Calculated properties

With r2SCAN, we obtain for KCON (space group R3̄c, no. 167) a ΔH_f of -1.14 eV per atom. Calculations on Y₃MgN (space group Pm3̄m, no. 221) with r2SCAN yield a mean atomic volume of 23.2 Å³ per atom. When PbAl2S4 (tetragonal) is measured, the density is 4.05 g/cm³ (X-ray density). With r2SCAN+rVV10, we obtain for PbAl₂S₄ (space group I4, no. 79) a theoretical density of 4.03 g/cc, a signed distance to the hull of all other phases (positive above) of 31 meV/atom and an atomization energy per atom of 4.37 eV per atom. With r2SCAN, we obtain for ScZn2Ga3 (space group P4mm) a total magnetic moment per atom of 0.00 Bohr magnetons per atom. Calculations on YGe2 (space group Cmcm) with PBEsol yield an ω_log of 13.3 meV, a λ_L (clean limit) of 46 nm, an intrinsic coherence length ξ_0 of 270 nm, a Fermi-surface variation of the superconducting energy gap Δ of 72 % and a twice the first moment of the Eliashberg function α²F(ω) of 140 meV². Calculations on ReSiN₂ (space group R3̄m, no. 166) with r2SCAN yield a mean atomic volume of 10.9 Å³ per atom. Calculations on Cs₂Si₂Se₅ (space group C2/c, no. 15) with r2SCAN+rVV10 with independent particles and HSE06's gap yield an absorption coefficient at 589 nm of 0.00 per μm. Calculations on NaInAl₂Te₄ (space group I422, no. 97) with r2SCAN+rVV10 yield an ε(0) of 32.7. With derived from HSE06 and from r2SCAN's bands fitted to HSE06's (with spin-orbit coupling), we obtain for InSi₂SCl (space group P3m1, no. 156) (temperature: 300, bands: hse06, carriers: electrons, doping: 19) a theoretical SOC-corrected band gap of 2.21 eV. With PBEsol, we obtain for ThSc₃PbBi₃ (space group R3m, no. 160) a ΔH_f of -0.60 eV per atom. With TASK, we obtain for Rb₂BaSnF₆ (space group R3, no. 146) a theoretical E_g,dir^TASK − E_g,fund^TASK of 0.00 eV. With r2SCAN+rVV10, we obtain for Zn₂PdBr₆ (space group C2, no. 5) a ΔH_f of -0.73 eV per atom.